Calculated properties

We ran r2SCAN+rVV10 on a surface O atom (bonded to 3 Y, and to Mo of the adsorbate; 0.1 Å below the adsorbate-free surface's top heavy atom; one of 2 alike) beside reacted MoO2Cl2 (split into ClMoO2 (on O and Y) and Cl (on Y)) on bare bixbyite Y2O3(111) (coverage 0.52 per nm²) (remark: other products may be lower) and found that its smallest bonded O–Y distance is 2.32 angstrom, its largest bond length d(O–Y) is 2.72 angstrom and its length of the O-Mo bond to the adsorbed species is 2.00 angstrom.